Calculated properties

Compound; Space group; System; Method; Result
magnesium cadmium zinc oxide Mg2CdZnO4; #121; -; r²SCAN+D3(BJ)-ATM; direction-averaged hole mass mh (harmonic mean) 0.852 m0
YPt2Pd3; C2/m; Ir substituting for Pt (next to 6 Pd and 6 Pt), 1 in 12; PET-OMat-S (machine-learned potential); ΔE_sub 0.56 eV